Simulation summary

Crystal  Space group  Method  Optical refractive index  n<sub>max</sub> − n<sub>min</sub>
columbite-type MnV<sub>2</sub>O<sub>6</sub>  -  PBEsol+U, of the electrons alone, at long wavelengths  2.816  0.263
Gd4W4SiO20  I41/a  HSE06, on the structure from r²SCAN, of the electrons alone, at long wavelengths  1.949  0.009
fergusonite YNbO4  C2/c  HSEsol, of the electrons alone, at long wavelengths  2.075  0.110
Ba2ScPaO6  C2/m  LDA, of the electrons alone, at long wavelengths  2.177  0.024
SrBiFeTiO<sub>6</sub>  R3, no. 146  HSE06, on the structure from r²SCAN+U, of the electrons alone, at long wavelengths  2.315  0.105
CuTiO<sub>3</sub>  C2/m, no. 12  HSE06, on the structure from r²SCAN+U, of the electrons alone, at long wavelengths  2.215  0.201
Cs<sub>4</sub>Mg<sub>3</sub>Br<sub>4</sub>Cl<sub>6</sub>  Cmce, no. 64  r²SCAN, of the electrons alone, at long wavelengths  1.631  0.009
GaVO<sub>4</sub>  C2/m, no. 12  r²SCANh, of the electrons alone, at long wavelengths  2.170  0.298